Calculated properties

[optB88-vdW//rev-vdW-DF2] WOF4 on Si-terminated tetragonal WSi2(112) with 14.5 preadsorbed F atoms per nm², 1.24 nm² cell (remark: the same calculation in rev-vdW-DF2 missed its lab check on clean surfaces; the surface itself rearranges; the layer has a lower arrangement that the search missed; may include a further rebuilding of the surface): adsorbate binding energy (negative = attractive) = -0.66 eV